SiO2(101) surface in the α-cristobalite phase with a silanol number of 4.9 OH/nm² (single silanols), etch step (*O)Si(OH)3 + H2O(g) → *OH + Si(OH)4(g) (H2O breaking the last Si-O back bond; once the site has reacted with 2 H2O), simulation cell of 1.63 nm² / r2SCAN+rVV10 / interatomic distance between the newly bonded O and H atoms in the product: 0.97 Å